vdW-DF-cx run on Sr4Zr2SnPbO12 in P4/m (remark: doubtful: it includes the strain energy of another functional's geometry) finished: ΔH_mix relative to Sr2ZrSnO6 (P4/mbm) and Sr2ZrPbO6 (P4/mbm) = 2.116 meV/atom